DFT results

A neutral v_Nb center in ZrNb₂CN₂ [I4/mmm] (30-atom cell, chemical potentials of the pure elements) was studied in PBE (remark: doubtful: it includes the strain energy of another functional's geometry), where its formation energy equals 1.46 eV.